Calculated properties

Calculations on a (100)-oriented C5Ta2Zr3 surface (C2/m) (14.0 Å film) with TM yield a density of states within about 0.2 eV of the Fermi level of 0.411 states/eV per atom. Calculations on a (110)-oriented ordered Zr2.5Ti0.5Zn2 surface (P4/mmm) (4.6 Å film) with DFT (PBEsol) yield a density of states within about 0.2 eV of the Fermi level of 1.041 states/eV per atom.